First-principles data

## CaPdBN (P4/nmm), (100) surface, 16.8 Å film
LDA results
workfunction: 3.6 eV